[r2SCAN+rVV10] Si(111) with a monolayer of F (one on each outermost Si atom), etch step (*Si)2SiF2 + Br2(g) → (*Si)SiBrF2 + *SiBr (Br2 breaking the Si-Si back bond; once the site has reacted with 1 F2), 1.15 nm² cell (remark: an adsorbed atom starts beneath the surface; other bonds change too): zero-point vibrational energy (ZPVE) contribution to the reaction energy from isolated reactants to product = 0.02 eV